Simulation summary

When the (001) Ca<sub>2</sub>O<sub>4</sub>Zr surface [Pbca] is calculated with r2SCAN meta-GGA, the γ<sub>surf</sub> is 1.0 J m⁻².

When the (011) surface of ScReAl [Cmcm] is calculated with r2SCAN meta-GGA, the γ<sub>surf</sub> is 2.1 J m⁻².

When the (100) CTi<sub>3</sub>Zn<sub>3</sub> surface [Fd-3m] is calculated with r2SCAN meta-GGA, the γ<sub>surf</sub> is 2.3 J m⁻².

When the (0001) surface of Ni5Al6 [P-3m1] (no spin) is calculated with r2SCAN meta-GGA, the γ<sub>surf</sub> is 1.8 J m⁻².

When the (130) AuHf<sub>3</sub>N surface [Cmcm] is calculated with r2SCAN meta-GGA, the γ<sub>surf</sub> is 1.9 J m⁻².

We ran r2SCAN meta-GGA on the (100) As<sub>12</sub>CaRu<sub>4</sub> surface [Im-3] and found that its γ<sub>surf</sub> is 1.0 J m⁻².

We ran r2SCAN meta-GGA on the (112) surface of WNi3 [I4/mmm] (no spin) and found that its γ<sub>surf</sub> is 2.6 J m⁻².

When the (001) Ruddlesden–Popper O<sub>7</sub>Sr<sub>3</sub>Ti<sub>2</sub> surface is calculated with r2SCAN meta-GGA, the γ<sub>surf</sub> is 0.7 J m⁻².

We ran r2SCAN+rVV10 on the (100) As<sub>3</sub>Ca<sub>3</sub>Ga surface [Pnma] and found that its γ<sub>surf</sub> is 0.7 J m⁻².

When the (111) perovskite-type BCeRh<sub>3</sub> surface is calculated with r2SCAN+rVV10, the γ<sub>surf</sub> is 2.2 J m⁻².

When the (30-31) NbNi<sub>6</sub>Zr surface [P-6m2] (nonmagnetic calculation) is calculated with r2SCAN meta-GGA, the γ<sub>surf</sub> is 2.4 J m⁻².

When the (321) Co<sub>7</sub>Mn surface [Im-3m] is calculated with r2SCAN meta-GGA, the γ<sub>surf</sub> is 2.6 J m⁻².